Calculated properties

At the HISS level, the Si_C-Mg_Si complex in 4H-carborundum (P63mc, #186) (quasi-cubic (k) C and Si sites, total magnetic moment 2 μ_B for q = +2 and 1 μ_B for q = +1, metastable configuration for q = +1) (remark: one charge is never the lowest (negative U); it has rearranged away from the named sites; such barriers missed their lab check, and real ones can be far lower) shows a Marcus capture barrier (electron capture at charge +2) of 0.53 eV, a classical capture barrier from the configuration-coordinate curves (hole capture at charge +1) of 2.42 eV and a Marcus capture barrier (hole capture at charge +1) of 2.45 eV.
According to DD-r2SCAN, the v_Ga-Ca_Ga complex in beta-gallia (C2/m, #12) (4-fold O-coordinated Ga site (mean distance 1.84 Å) and 6-fold O-coordinated Ga site (mean distance 2.00 Å), total magnetic moment 0 μB for q = -2 and 1 μB for q = -3, metastable configuration for q = -2) (remark: one charge is never the lowest (negative U); may be a broken-symmetry spin state; the pair isn't bound at some charges; an unsure charge correction; the host also self-traps holes; such barriers missed their lab check, and real ones can be far lower) has a Marcus capture barrier (hole capture at charge -3) of 0.20 eV.
At the HISS level, Y on Sn's site in rutile SnO2 (P42/mnm) (net spin 1 μB at charge 0 and 0 μB at charge -1) (remark: from an extrapolated curve; such barriers missed their lab check, and real ones can be far lower) shows a Marcus capture barrier (electron capture at charge 0) of 0.38 eV, a classical capture barrier from the configuration-coordinate curves (hole capture at charge -1) of 0.01 eV and a Marcus capture barrier (hole capture at charge -1) of 0.01 eV.
According to DD-r2SCAN, Se on Si's site next to interstitial Ni in diamond cubic Si (Fd-3m) (net spin 1 μB at charge +1 and 0 μB at charge 0) (remark: such barriers missed their lab check, and real ones can be far lower) has a Marcus capture barrier (electron capture at charge +1) of 0.69 eV.